Calculations on O-deficient, Ga-doped monoclinic ZrO₂ (P21/c), 12.5% of cation sites holding Ga and 3.12% of O sites empty for charge neutrality (lattice-matched to the polar phase's (111) plane under 0% biaxial strain, own minimum-energy orientation, cation disorder from a single Zr₂₈Ga₄O₆₂ SQS) with r²SCAN+rVV10 (remark: not checked against measurements; the monoclinic phase is strongly distorted) yield a mean static relative permittivity at constant strain of 25.0, a static relative permittivity perpendicular to the film, strain fixed, long axis ~55° and twofold axis ~55° from the normal, normal in its acute angle of 21.2, an ε_∞ (mean) of 4.71, a minimum principal static dielectric constant (clamped, constant strain) of 17.1, an intermediate principal component of the static permittivity tensor (clamped) of 22.8 and a maximum principal value of the clamped static dielectric tensor (constant strain) of 35.1.
With harmonic transition-state theory on RPBE//rev-vdW-DF2, we obtain for the reaction Ir(CH2CHCH2)3* → Ir(CH2CHCH2)2(CH2CCH2)* + H* on Ir(111) precovered with 3.1 CH2CHCH2 per nm² (1.61 nm² cell) (remark: may be too fast, as any rise to the separated fragments isn't counted; the reactant is unbound in this method, so this means little) a log₁₀ of the forward rate constant k_f (s⁻¹) at 200 °C of 5.5, a log₁₀ of the forward rate constant k_f (s⁻¹) at 300 °C of 7.0 and a log₁₀ of the forward rate constant k_f (s⁻¹) at 400 °C of 8.0.
With HSE, we obtain for a Cu interstitial defect next to Hf-site Si (Cuᵢ–Si_Hf) in monoclinic hafnium oxide (P2₁/c, No. 14) (charge 0, spin 1/2, about C1 symmetry, nucleus: O with 1 Cu at 2.02 Å and 3 Hf at 2.13 to 2.22 Å, 2.02 Å from the atom with the most spin) a site-projected net spin of p character (PAW sphere) of 0.041 electrons.
Calculations on a Zn atom (bonded to 4 O; 3.78 Å from the defect) at an O vacancy holding two H (charge 0; as two H on metals; the missing O was bonded to 3 In and 1 Zn; nearest metals In at 2.0 Å, Zn at 2.3 Å, In at 2.5 Å, In at 2.5 Å and Zn at 2.6 Å) in amorphous multicomponent oxide with In, Ga and Zn cations in a mole ratio of 2:1:3 with r²SCAN (remark: such values missed their lab check; a learned potential made the glass) yield a QCC C_Q for Zn-67 of -17.0 MHz and an EFG tensor asymmetry of 0.30.